Simulation summary

formula; case; method; remark; rhodium 3d5/2 electron binding energy below the Fermi level after calibration against a single experimental peak [eV]; Rh 3d5/2 binding energy shift relative to the substrate peak [eV]
bare Rh(111); "surface Rh atom (bonded to 9 Rh, and to S of the adsorbate; 0.1 Å above the adsorbate-free surface's top heavy atom) beside intact adsorbed thiophene, coverage 1.01 per nm²"; PBEsol ΔSCF on r2SCAN+rVV10 geometries; "its lab check passed, but had no case like this; at best metastable, as a reacted form is lower"; 307.10; -0.12